How well do first-principles methods describe Nb15MoO40F (C2)?

Density
- measured: 4.48 g/cm³ (directly measured)
- measured: 4.52 g/cm³ (X-ray density, X-ray diffraction)
- calculated, DFT (r2SCAN): 4.49 g/cm³